The (11-20) surface of gamma-MoC (P-6m2) (4.3 Å film) was studied in PBEsol, where its work function equals 4.3 eV. As measured, MoC (phase not stated) has a work function of 3.8 eV.

Within PBE, a hexagonal tungsten silicide(0001) slab (P6422, hexagonal) (film thickness 11.1 Å) is found to have a surface energy of 1.9 J/m².

A B_C center in Nb2HfCN2 (P-3m1, trigonal) (substituted fraction x = 1/4) was studied in PBEsol, where its lattice constant a equals 3.153 Å, its lattice constant c equals 7.706 Å, its mean distance from the doped site to its 6 nearest neighbours equals 2.216 Å and its change in volume per atom equals 0.778 %.

The (010) surface of CaMgSi (Pnma) (11.0 Å film) was studied in r2SCAN, where its electron affinity equals 3.2 eV.

Pt2CoFe (Pmmm, orthorhombic) was studied in BLYP, where its density of states within about 0.2 eV of the Fermi level equals 0.997 states/eV per atom, its mean Fermi velocity equals 3.098 10⁵ m/s, its spin polarisation near the Fermi level equals -62.39 % and its largest spin moment on one atom equals 2.970 μB.

Within PBEsol, Ti substituting for Sc (site 1 of 2) in Sc2PbSnO6 (R3) (1 in 6) is found to have a calculated widest gap near the Fermi level of 0.872 eV and a calculated gap between filled and empty levels of 0.189 eV.

The (111) surface of NiSi2 (Fm-3m) (12.4 Å film) was studied in PET-OMat-S (machine-learned potential), where its surface energy equals 1.1 J/m².

A neutral As-on-Al antisite in Al4AsP3 (P-43m) (32-atom cell) was studied in PBE0@PBE, where its calculated gap between filled and empty levels equals 1.103 eV.

Within PBE, the (10-10) surface of hcp Al (P63/mmc) (14.8 Å film) is found to have a work function of 4.2 eV. Experiment gives Al (Fm-3m) a work function of 4.1 eV (typical value).

Within r2SCAN, a neutral Va_S center in spinel ZnY2S4 (cell size N_atoms = 28) is found to have a largest shift of a host atom of 1.189 Å.

Cu2Co (I4/mmm, tetragonal) was studied in SevenNet-l3i5 (machine-learned potential), where its bulk modulus equals 188 GPa.

Within PET-OMAD-S (machine-learned potential), a body-centered cubic elemental thallium(111) slab (film thickness 16.1 Å) is found to have a surface energy of 0.4 J/m². Experiment gives Tl (phase not stated) a mean surface energy of 0.56 J/m² (553 K).